Computed values

Calculations on the aqueous oxidation of the Si-H bond of Si(GeH3)3-H (a cluster model of SiGe) by H2O2 (3 further explicit waters, etchant at 1 mol/L, an alternative to the lowest path found, one-step oxidation) with r2SCAN-D4/SMD//B3LYP-D4 (remark: this method missed its lab check) yield a Gibbs energy barrier at 25 °C (largest rise from the reactants or any minimum reached first) of 95.8 kJ/mol.
Calculations on NH2 adsorbed on the Si-terminated TiSi(210) surface (b < c < a) with optB88-vdW//rev-vdW-DF2 (remark: the same calculation in rev-vdW-DF2 missed its lab check) yield a formation energy (against NH3(g) and H2(g)) of -0.75 eV.
With HSE06 on r2SCAN geometries, we obtain for an O atom (bonded to 3 Ga at 1.86 to 1.89 Å) in amorphous InGaZnO4 of low density (5.53 g/cm³) (defect-free, quenched sample 6) (remark: such values missed their lab check; a learned potential made the glass) a quadrupole coupling C_Q of ¹⁷O of 5.70 MHz.
Calculations on θ-TaN (P-6m2) ((11-20) top surface, current along [0001], single crystal with fully diffuse surfaces) with r2SCAN + a Boltzmann size-effect model (remark: not checked against measurements; its bulk resistivity comes from a calculation that missed its lab check) yield a thin-film resistivity at 295 K (5 nm thick) of 359 μΩ cm, a thin-film resistivity at 295 K (10 nm thick) of 225 μΩ cm and a thin-film resistivity at 295 K (20 nm thick) of 148 μΩ cm.
With r2SCAN+rVV10, we obtain for pseudomorphic Co/Au(100) (remark: this method missed its lab check on wetting; the reference is hcp Co, though this method puts fcc lower) an energy per atom to add monolayer 1 from the unstrained bulk metal (negative if it wets) of 0.93 eV, an energy per atom to add monolayer 2 from the unstrained bulk metal of -0.05 eV, an energy per atom to add monolayer 3 from the unstrained bulk metal of 0.19 eV and a change in surface energy from the first monolayer, against the bulk metal of 1.77 J/m².
Calculations on the reaction AlI* + 2 F* → Al vacancy + AlF2I(g) at a top Al atom (originally bonded to 5 F) on amorphous AlF3 (1.39 nm² surface cell) with r2SCAN+rVV10 (remark: not checked against measurements; one site of one small amorphous model) yield a desorption energy of the etch product of 4.20 eV.
With HISS, we obtain for O interstitial near the amorphous Al2O3/amorphous InGaZnO4 interface (within amorphous InGaZnO4, 1.5 Å off interface 1, attached to 1 O in charge state q = +2, to 1 Al and 1 Ga in charge state q = -2) (remark: one site in one model; includes a wider rearrangement of the stack; not converged with the cell's size; its depth differs with its charge; the same calculation in HSE06 missed its lab check) an effective correlation energy U (charge 0) of 0.37 eV.
With scalar-relativistic r2SCAN, we obtain for an isolated system of one neutral carbon atom and one neutral nitrogen atom (μ < 0 if N is δ−, lowest-energy electronic solution found) a dipole moment (0.25 Å apart) of -0.75 D, a dipole moment (0.3 Å apart) of -1.07 D, a dipole moment (0.35 Å apart) of -1.38 D, a dipole moment (0.4 Å apart) of -1.56 D, a dipole moment (0.45 Å apart) of -0.17 D and a dipole moment (0.5 Å apart) of 0.88 D.
Calculations on an O atom (bonded to 2 In and 2 Ga; 3.95 Å from the defect) at an O vacancy (charge +2; the missing O was bonded to 3 In and 1 Ga; nearest metals In at 2.2 Å, Ga at 2.2 Å, In at 2.4 Å, In at 2.7 Å and Zn at 3.0 Å) in amorphous indium gallium zinc oxide with an atomic ratio of In:Ga:Zn = 4:1:1 with DFT (r2SCAN) (remark: not checked against measurements; a learned potential made the glass; includes a lasting rearrangement of the glass; without the cell's charged background, about 0.2 eV higher per unit of positive charge; with the core hole its sign may differ) yield an initial-state O 1s binding-energy shift (relative to its element's mean in the defect-free film) of 0.70 eV and an initial-state O 1s binding-energy shift (relative to the same atom without the defect) of 0.35 eV.
With DFT (r2SCAN), we obtain for phosphorus substituting for nitrogen in sinoite (disilicon dinitride oxide) a unpaired electrons (charge +1) of 1, a unpaired electrons (charge 0) of 0.0, a unpaired electrons (charge -2) of 0.0 and a local moment on the P atom (charge +1, in its PAW sphere) of 0.37 μB.
With transition-state theory on ωB97M-V//r2SCAN+rVV10, we obtain for bis(ethylcyclopentadienyl)ruthenium adsorbed on a-Al2O3 with an OH site density of 7.2 sites/nm² (surface cell area 1.11 nm², p = 10 Pa) (remark: not checked against measurements; includes a surface proton's move; one patch of a glass that a learned potential made; the slab has a lower form) a log10 of the equilibrium fractional coverage by the intact molecule, ignoring reactions (250 °C) of -2.8.
Calculations on α-cristobalite SiO2(101) (4.9 single silanols per nm²) with adsorbed SiCl2 (molecular adsorption, coverage 0.61 nm⁻²) with HSE06-D3//r2SCAN+rVV10 (remark: the same calculation in r2SCAN+rVV10 missed its lab check; at best metastable, as a reacted form is lower in r2SCAN+rVV10) yield an adsorption energy (negative if bound) of -0.93 eV.
Calculations on the reaction TiCpCl3* → Ti(cyclo[CCHCHCHCH])Cl3* + H* on Al-terminated γ-TiAl(110) with r2SCAN+rVV10//rev-vdW-DF2 (remark: the same calculation in rev-vdW-DF2 missed its lab check; the energy of spin polarization is rev-vdW-DF2's; the slab's lower magnetic state isn't used) yield an activation barrier from the adsorbed reactant of 1.04 eV and an energy of the transition state relative to the gas-phase reactant of 0.13 eV.
Calculations on Al(Me-amd)(CH3)2 adsorbed on Cu(111) (Me-amd: N,N'-dimethylacetamidinate) with optB88-vdW//rev-vdW-DF2 (remark: the same calculation in rev-vdW-DF2 missed its lab check on binding energies) yield a harmonic free energy of adsorption at 10 Pa (200 °C) of 0.56 eV, a harmonic free energy of adsorption at 10 Pa (300 °C) of 0.89 eV and a harmonic free energy of adsorption at 10 Pa (400 °C) of 1.22 eV.
Calculations on the reaction TaCp(CO)4* → TaCp(CO)3* + CO* on Si-terminated TaSi2(10-12) with harmonic transition-state theory on r2SCAN+rVV10//rev-vdW-DF2 (remark: the same calculation in rev-vdW-DF2 missed its lab check on barriers; the surface itself rearranges; no saddle, and the path may rise further) yield a log10 of the forward rate constant in s⁻¹ (200 °C) of 10.8, a log10 of the forward rate constant in s⁻¹ (300 °C) of 10.9, a log10 of the forward rate constant in s⁻¹ (400 °C) of 11.0 and a log10 of the backward rate constant in s⁻¹ (300 °C, per site at unit coverages) of -4.8.
With HSE06 on r2SCAN+rVV10 geometries, we obtain for an antiparallel-stacked heterobilayer of ZrSe2 atop GaSe with the stacking sequence AbbA BaC (stacking listed bottom to top, anions in uppercase, layers strained to a common in-plane lattice constant) (remark: not checked against measurements) a calculated band gap of 1.10 eV.